Computed values

Calculations on Si2Cl6 adsorbed on Co/Si-terminated CoSi(100) precovered with 1.9 (EtCp) per nm² (1.56 nm² cell) with rev-vdW-DF2 yield a shortest Si–Co bond length between adsorbate and surface of 2.25 angstrom, a shortest Cl–Co bond length between adsorbate and surface of 2.28 angstrom, a largest Cl-Si bond length inside the adsorbate of 2.43 angstrom and a Si–Si bond distance in the adsorbate of 2.38 angstrom.
With r2SCAN meta-GGA, we obtain for diffusion of the O vacancy along the (101) twin boundary in monoclinic HfO2 (charge 0) (remark: this method missed its lab check; not relaxed in its magnetic state; a lower path may exist) a barrier height for diffusive migration along [010] of 2.87 eV, a lowest activation energy for migration along the boundary minus that in the bulk of 0.92 eV and a migration barrier in the easiest direction minus the bulk's, plus the segregation energy of 0.09 eV.
Calculations on thermal Rh ALD (CpRh(COD) + N2H4) on Rh(100) (doses: 10 Pa for 2 s then 100 Pa for 10 s, with 5 s purges, cod: 1,5-cyclooctadiene) with a mean-field microkinetic model on optB88-vdW//rev-vdW-DF2 (worse than guessing on published processes) (remark: this model missed its lab check; the model has no sink for the precursor's carbon, so any that stays limits growth; no growth of Rh, with solid C favoured; that may be false, as this functional puts deposition too far uphill) yield a net number of Rh atoms deposited per unit area per cycle at 100 °C of 0.00 atoms/nm², a net number of Rh atoms deposited per unit area per cycle at 200 °C of 0.00 atoms/nm² and a net number of Rh atoms deposited per unit area per cycle at 300 °C of 0.00 atoms/nm².
Calculations on gaseous MoCl5(SMe2) (name: pentachloro(dimethyl sulfide)molybdenum) with G0W0@ωB97X-D3(BJ)//ωB97X-D3(BJ) (remark: not checked against measurements) yield a BE of occupied level 13 (levels counted from the highest, degeneracies grouped) of 13.9 eV, a BE of occupied level 14 (levels counted from the highest, degeneracies grouped) of 14.0 eV, a BE of occupied level 15 (levels counted from the highest, degeneracies grouped) of 14.4 eV, a BE of occupied level 16 (levels counted from the highest, degeneracies grouped) of 15.3 eV, a BE of occupied level 17 (levels counted from the highest, degeneracies grouped) of 15.7 eV and a BE of occupied level 18 (levels counted from the highest, degeneracies grouped) of 16.4 eV.